Simulation summary

transition-state theory on rev-vdW-DF2//r2SCAN+rVV10 run on 2×1-reconstructed Si(001) with unrebonded SB steps, otherwise H-terminated, reaction SiCl4(g) → SiCl3* + Cl* (dissociative adsorption) at two neighbouring atoms of a step's edge (bare Si and bare Si), in-plane supercell area 4.73 nm² (remark: r2SCAN+rVV10 missed its lab check on barriers; a spin crossing wasn't calculated) finished: log10 of the rate in s⁻¹ per unoccupied site for gas-phase reactant at 1 Torr crossing the barrier at 400 °C = -0.7, log10 of the rate in s⁻¹ per unoccupied site for gas-phase reactant at 1 Torr crossing the barrier at 600 °C = 0.0, log10 of the rate in s⁻¹ per unoccupied site for gas-phase reactant at 1 Torr crossing the barrier at 800 °C = 0.4, log10 of the rate in s⁻¹ per unoccupied site for gas-phase reactant at 1 Torr crossing the barrier at 1000 °C = 0.8, base-10 logarithm of the rate constant (s⁻¹) at 400 °C, with the adsorbed state as the initial state = 7.6, base-10 logarithm of the rate constant (s⁻¹) at 600 °C, with the adsorbed state as the initial state = 8.7
transition-state theory on RPBE//r2SCAN+rVV10 run on α-cristobalite SiO2(101) with 4.9 single silanols per nm², etch step (*O)SiF3 + H2(g) → *OH + SiHF3(g) (H2 breaking the last Si-O back bond; once the site has reacted with 2 HF), 1.63 nm² cell (remark: r2SCAN+rVV10 missed its lab check on barriers) finished: log10 of the forward rate per vacant site (s⁻¹) from the gas at a reactant partial pressure of 1 Torr and 25 °C = -45.8, log10 of the forward rate per vacant site (s⁻¹) from the gas at a reactant partial pressure of 1 Torr and 250 °C = -25.2, log10 of the forward rate per vacant site (s⁻¹) from the gas at a reactant partial pressure of 1 Torr and 600 °C = -14.3